Calculated properties

added cobalt atom in amorphous SiO2 of normal density made by bond switching, average of the lowest-energy sites of the cells | PBEsol on r2SCAN geometries (remark: not checked against measurements; the glass is a bond-switching model; charge or spin leaves the guest in some cells; inside a band) | transition level above valence band (+3/+2): -1.35 eV
monoclinic hafnium oxide in P2_1/c, no. 14, pair made of substitutional S on the O site and substitutional Zr on the Hf site, minimum-energy configuration at every charge state | HSE06 (remark: its two charges lie on unlike sites or axes; not checked against measurements) | transition level above valence band (+2/0): 2.05 eV | pressure coefficient of the transition level's height above the valence band (+2/0): -9 meV/GPa | pressure coefficient of the transition level's depth below the conduction band (+2/0): 10 meV/GPa
magnesium aluminate spinel, substitutional Ru on the Mg site | HSE06 (remark: less sure for a partly filled d or f shell; the carriers may be the host's own; a charge may not be stable; the host's gap may be too narrow) | transition level above valence band (+3/+2): 0.50 eV | transition level below conduction band (+3/+2): 6.68 eV
ordered Ga0.5Al0.5Sb in P-4m2, no. 115, substitutional H on the Sb site, alloy with ordered site occupancies | DD-RSH-CAM (remark: spin-orbit coupling matters here, and is left out; a charge may not be stable) | transition level above valence band (0/-1): 0.64 eV | transition level below conduction band (0/-1): 0.52 eV | transition level above valence band (-1/-2): 0.74 eV | transition level below conduction band (-1/-2): 0.42 eV
interstitial Rh in amorphous GeSe2, average of the lowest-energy sites of the cells | PBEsol on r2SCAN geometries (remark: not checked against measurements; a learned potential made the glass; the guest binds to a flaw of the glass in some cells; an electronic state is unsure) | transition level above valence band (+1/0): 0.51 eV | transition level above valence band (0/-1): 0.64 eV
wurtzite BeO in P63mc, interstitial H, net spin 0 μB at charge +1 and 1 μB at charge 0, in a metastable form at charge 0 | HSE06 (remark: one charge is never the lowest (negative U)) | transition level above valence band (+1/0): 6.93 eV | transition level below conduction band (+1/0): 2.63 eV
alpha-Al2O3 in R-3c, C on O's site next to Ca on Al's site, in its lowest form at each charge | HSE06 (remark: its two charges lie on unlike sites or axes; not checked against measurements) | transition level above valence band (+1/-1): 3.91 eV | pressure coefficient of the transition level's height above the valence band (+1/-1): -2 meV/GPa | pressure coefficient of the transition level's depth below the conduction band (+1/-1): 53 meV/GPa
3C-silicon carbide in F-43m, no. 216, substitutional vanadium on the Si site, total spin moment of 0 μB in the +1 charge state and 1 μB in the 0 charge state | HSE06 | transition level above valence band (+1/0): 1.16 eV | transition level below conduction band (+1/0): 1.06 eV